{"formula": "a-GaZnO (Ga:Zn = 5:1)", "case": "Ga atom (bonded to 5 O; to 4 O without the defect; 2.47 Å from the defect) at an O vacancy (charge +2; the missing O was bonded to 2 Ga and 1 Zn; nearest metals Ga at 2.1 Å, Ga at 2.5 Å, Zn at 2.6 Å, Ga at 2.9 Å and Ga at 3.3 Å)", "xc": "r2SCAN", "remark": "such values missed their lab check; a learned potential made the glass; includes a lasting rearrangement of the glass", "⁷¹Ga quadrupole coupling constant (C_Q) [MHz]": 9.2, "EFG asymmetry parameter η": 0.82}